Simulation summary

At the r2SCAN level, a CrS₃Sm(001) slab (Pnma) (terminated by S over Sm) (remark: 4f moments left out) shows a sphere-integrated magnetic moment of the topmost chromium atoms of 2.75 μB. According to r2SCAN, the (31-1) surface of Ti2Mo2C3 (C2/m) (ending in Ti2Mo2C3 over Ti2Mo2C3) has a Δz of surface C (positive away from the slab center) of 0.09 angstrom and a Δz of surface Ti (positive away from the slab center) of -0.08 angstrom.